Simulation summary

TiMoGeC3 in P3m1, +1.6% biaxial strain in the (0001) plane, other dimensions held
functional: DFT-LDA
density of states within about 0.4 eV of the Fermi level: 0.208 states/eV per atom

Pd2InF8 in C2/m, -0.5% uniaxial strain along [010]
functional: optB88-vdW
density of states within about 0.4 eV of the Fermi level: 0.241 states/eV per atom

Sr2AgAuPSb in Cm
functional: HSE12s
remark: doubtful
density of states within about 0.4 eV of the Fermi level: 0.049 states/eV per atom

AgBrCl in P2/m
functional: rVV10+SOC
density of states within about 0.4 eV of the Fermi level: 0.668 states/eV per atom

CdZn2OTe2 in Imm2
functional: DFT (PBEsol)
density of states within about 0.4 eV of the Fermi level: 0.074 states/eV per atom
highest zone-centre vibration of the computed cell: 350.0 cm⁻¹

CaAg2Se4 in I4_1/a
functional: r2SCAN meta-GGA
density of states within about 0.4 eV of the Fermi level: 0.283 states/eV per atom

NiIrCo2 in F222
functional: LDA+SOC
density of states within about 0.4 eV of the Fermi level: 1.616 states/eV per atom
largest spin moment on one atom: 1.371 μB
largest orbital moment on one atom, in size: 0.113 μB

ScMnPb in P6_3/mmc
functional: vdW-DF
density of states within about 0.4 eV of the Fermi level: 0.985 states/eV per atom
spin polarisation near the Fermi level: -43.35 %
highest zone-centre vibration of the computed cell: 186.7 cm⁻¹
largest spin moment on one atom: 3.616 μB

Zr4SnGe in Imma
functional: WC
density of states within about 0.4 eV of the Fermi level: 0.788 states/eV per atom

LaZn3Si in Fmm2
functional: HSE06 hybrid DFT
density of states within about 0.4 eV of the Fermi level: 0.219 states/eV per atom

Ti8PbGe3 in Imm2
functional: r²SCAN+SOC
density of states within about 0.4 eV of the Fermi level: 0.738 states/eV per atom

Ga3Al3P2Sb4 in P3m1, on the lattice of Ga3Al3P2As4
functional: DFT (PBEsol)
density of states within about 0.4 eV of the Fermi level: 0.086 states/eV per atom

SiTe2 in Fd-3m
functional: DFT (PBEsol)
remark: doubtful
density of states within about 0.4 eV of the Fermi level: 0.585 states/eV per atom

La2Ni2O3N in Fmmm
functional: r2SCAN meta-GGA
density of states within about 0.4 eV of the Fermi level: 0.288 states/eV per atom
spin polarisation near the Fermi level: -24.93 %
highest zone-centre vibration of the computed cell: 598.8 cm⁻¹
largest spin moment on one atom: 0.700 μB

CaMgAu2 in C2/m
functional: r2SCAN meta-GGA
density of states within about 0.4 eV of the Fermi level: 0.420 states/eV per atom

ZnCuIr4Sn4 in C2/m
functional: DFT (PBEsol)
density of states within about 0.4 eV of the Fermi level: 0.464 states/eV per atom
shear modulus (Hill average): 54.14 GPa
Young's modulus (Hill average): 146.3 GPa
highest zone-centre vibration of the computed cell: 212.3 cm⁻¹
energy of mixing from ZnIr2Sn2 and CuIr2Sn2 in the P-3m1 structure: -1.054 meV/atom
Poisson's ratio (Hill average): 0.351

Ir8CoRu in P4/m
functional: PBEsol+SOC
density of states within about 0.4 eV of the Fermi level: 1.056 states/eV per atom

Ti4Se7S in Cm
functional: r²SCAN+rVV10
density of states within about 0.4 eV of the Fermi level: 0.295 states/eV per atom

LaEuPo2 in P4/mmm
functional: r2SCAN meta-GGA
density of states within about 0.4 eV of the Fermi level: 0.571 states/eV per atom
spin polarisation near the Fermi level: 18.57 %
highest zone-centre vibration of the computed cell: 123.1 cm⁻¹
largest spin moment on one atom: 6.965 μB

W3Zn2CdAl6 in Fmmm
functional: vdW-DF3-opt2
density of states within about 0.4 eV of the Fermi level: 0.139 states/eV per atom
energy of mixing from WZnAl2 and WCdAl2 in the I4/mmm structure: 12.57 meV/atom

HfTi5Mo2Ga4 in C2/m
functional: HSE06 hybrid DFT
density of states within about 0.4 eV of the Fermi level: 0.343 states/eV per atom

Ge2SnTe2S2 in Cm
functional: r2SCAN meta-GGA
density of states within about 0.4 eV of the Fermi level: 0.311 states/eV per atom
shear modulus (Hill average): 10.41 GPa
Young's modulus (Hill average): 27.86 GPa
highest zone-centre vibration of the computed cell: 267.9 cm⁻¹
Poisson's ratio (Hill average): 0.338
longitudinal speed of sound in a polycrystal: 2.858 km/s

Y2ZrP3 in Fmmm
functional: r2SCAN meta-GGA
density of states within about 0.4 eV of the Fermi level: 0.267 states/eV per atom

YSc3Al4Pb4 in Cm, on the lattice of YSc3Al4Ge4
functional: r²SCAN+rVV10
density of states within about 0.4 eV of the Fermi level: 0.314 states/eV per atom

ZrSnSe4 in P2/m
functional: rVV10
density of states within about 0.4 eV of the Fermi level: 0.381 states/eV per atom
highest zone-centre vibration of the computed cell: 221.9 cm⁻¹
energy of mixing from SnSe2 and ZrSe2 in the R-3m structure: 45.56 meV/atom

HfZr3Se6Te2 in P3m1, +0.75% biaxial strain in the (0001) plane
functional: DFT-LDA
density of states within about 0.4 eV of the Fermi level: 0.242 states/eV per atom

Ga4Al3N5As2 in Cm
functional: DFT-LDA
density of states within about 0.4 eV of the Fermi level: 0.074 states/eV per atom

AlB2-type YB2 in P6/mmm
functional: PBEsol+SOC
density of states within about 0.4 eV of the Fermi level: 0.347 states/eV per atom

Ga2BiSbSe8 in Cmmm
functional: r2SCAN meta-GGA
density of states within about 0.4 eV of the Fermi level: 0.667 states/eV per atom

Sc6Co3NiZn2 in I4mm
functional: PBEsol+SOC
density of states within about 0.4 eV of the Fermi level: 0.648 states/eV per atom
largest spin moment on one atom: 0.434 μB
largest orbital moment on one atom, in size: 0.025 μB

Nb4Rh4Sn3Sb in P-43m, on the lattice of Nb4Rh4Bi3Sb
functional: optB88-vdW
density of states within about 0.4 eV of the Fermi level: 1.020 states/eV per atom

T′-type La3Ni2O6
functional: r2SCAN meta-GGA
density of states within about 0.4 eV of the Fermi level: 0.192 states/eV per atom